Simulation summary

Compound  Space group  Case  Method  Remark  a_iso(²⁷Al) [MHz]  ²⁷Al anisotropic hyperfine constant b (A∥ = a + 2b) [MHz]
wurtzite aluminium nitride  P6_3mc  substitutional chromium on the aluminum site (Cr_Al), charge -2, spin 5/2, about C3v symmetry, nucleus: Al with 4 N at 1.87 to 1.90 Å, 5.3 Å from the atom with the most spin, mean of 6 alike  hybrid DFT (HSE06)  the isotropic part lacks core polarization  1.30  0.17